{"formula": "3C-silicon carbide", "sg": "F-43m", "case": "pair made of a boron-on-silicon substitution and an oxygen-on-carbon substitution, 3C, q = +1, C_3v", "xc": "r2SCAN", "mean distance from B to 3 C neighbours (for the defect's B) [Å]": 1.638, "mean distance from O to 3 Si neighbours (for the defect's O) [Å]": 1.852, "net spin moment [μB]": 0}